1. Hf2Nb5C5 (space group P-1), neutral C vacancy, C-rich: DFT-r2SCAN E_f 2.22 eV
2. bismuth indium telluride (BiInTe2) (space group R-3m), neutral In vacancy, In-rich growth conditions: r2SCAN+rVV10 E_f 0.28 eV
3. Zr-Ni-Bi compound ZrNiBi (space group F-43m), neutral Zr vacancy, Zr-rich growth conditions: DFT-r2SCAN E_f -1.08 eV
4. SnHgCu2Se3S (space group Cm), neutral Cu vacancy, Cu-rich growth conditions: DFT-r2SCAN E_f 0.54 eV
5. samarium aluminum vanadium oxide (Sm3Al3V2O12) (space group Ia-3d), neutral Al vacancy, Al-rich growth conditions: DFT-r2SCAN E_f 4.74 eV
6. lithium magnesium zirconium nitride (Li4MgZr3N6) (space group R-3m), neutral N vacancy, N-rich growth conditions: DFT-r2SCAN E_f 4.09 eV
7. YLaGe2O7 (space group Imma), neutral O vacancy, O-rich growth conditions: DFT-r2SCAN E_f 5.19 eV
8. copper iron sulfide (Cu3FeS4) (space group I-42m), neutral S vacancy, S-rich growth conditions: r2SCAN+rVV10 E_f 1.94 eV
9. Ta2Ag3Cs6SbTe12 (space group Fddd), neutral Ag vacancy, Ag-rich growth conditions: r2SCAN+rVV10 E_f 1.14 eV
10. Co3Sb4O6F6 (space group R3), neutral O vacancy, O-rich growth conditions: r2SCAN+U E_f 3.80 eV
11. W-Ni-Pt compound W2NiPt3 (space group P21/m), neutral Ni vacancy, Ni-rich growth conditions: DFT-r2SCAN E_f 1.89 eV
12. Ta4Zn2LaBa5O18 (space group P3), neutral O vacancy, O-rich growth conditions: DFT-r2SCAN E_f 5.42 eV
13. niobium chloride (Nb3Cl7) (space group Cmce), neutral Nb vacancy, Nb-rich growth conditions: r2SCAN+rVV10 E_f 3.68 eV
14. ScGeSe3 (space group P-31m), neutral Se vacancy, Se-rich growth conditions: r2SCAN+rVV10 E_f 2.09 eV
15. potassium aluminum selenide (K15Al17Se32) (space group P1), neutral Al vacancy, Al-rich growth conditions: DFT-r2SCAN E_f -0.84 eV
16. strontium nickel iridium oxide (Sr2NiIrO6) (space group Pmn21), neutral O vacancy, O-rich growth conditions: r2SCAN+U E_f 1.97 eV
17. zinc beryllium telluride (ZnBe3Te4) (space group P3m1), neutral Zn vacancy, Zn-rich growth conditions: r2SCAN+rVV10 E_f 1.36 eV
18. Ba8BiZn4W3O24 (space group Pm-3m), neutral O vacancy, O-rich: DFT-r2SCAN E_f -0.21 eV
19. Ba-Pt-Au compound Ba3Pt7Au8 (space group Cmmm), neutral Pt vacancy, Pt-rich growth conditions: DFT-r2SCAN E_f 1.10 eV
20. silver aluminum oxide (AgAl31O48) (space group R3), neutral O vacancy, O-rich growth conditions: DFT-r2SCAN E_f 2.06 eV
21. magnesium hafnium nitride (Mg4Hf3N7) (space group R3), neutral N vacancy, N-rich growth conditions: DFT-r2SCAN E_f -0.64 eV
22. CuGa3Se5 (space group C222), neutral Cu vacancy, Cu-rich: r2SCAN+rVV10 E_f 0.76 eV
23. silver bismuth oxide (Ag3Bi4O12) (space group Im-3), neutral O vacancy, O-rich growth conditions: DFT-r2SCAN E_f 0.58 eV
24. CaSn2Te3 (space group P4/mmm), neutral Ca vacancy, Ca-rich: DFT-r2SCAN E_f 3.35 eV
25. NiAsP (space group Cc), neutral Ni vacancy, Ni-rich growth conditions: DFT-r2SCAN E_f 2.52 eV
26. cobalt manganese chromium sulfide (Co8Mn7CrS16) (space group P2), neutral S vacancy, S-rich growth conditions: DFT-r2SCAN E_f 3.97 eV
27. strontium protactinium nitride (Sr2PaN3) (space group Fddd), neutral N vacancy, N-rich growth conditions: r2SCAN+rVV10 E_f 3.76 eV
28. rubidium zirconium nitride (RbZr2N3) (space group P-3m1), neutral N vacancy, N-rich growth conditions: DFT-r2SCAN E_f 3.82 eV
29. Pt2GaGeSe8 (space group P2/m), neutral Se vacancy, Se-rich: r2SCAN+D4 E_f 0.65 eV
30. Y-Ir compound YIr3 (space group P63/mmc), neutral Ir vacancy, Ir-rich growth conditions: DFT-r2SCAN E_f 0.35 eV
31. β-calcium nitride, neutral N vacancy, N-rich growth conditions: DFT-r2SCAN E_f 2.44 eV
32. Sc-Ti-Ni-Pd compound ScTi2Ni4Pd5 (space group P4/mmm), neutral Ti vacancy, Ti-rich growth conditions: DFT-r2SCAN E_f 4.03 eV